{"compound": "V3Co", "space_group": "Pm-3n", "system": "Sb substituting for Co, 1 in 8", "method": "HSE06", "energy of substitution [eV]": 0.60}
{"compound": "Pt2AgB", "space_group": "P21/m", "system": "Zn substituting for Ag, 1 in 8", "method": "r2SCAN", "energy of substitution [eV]": -0.51}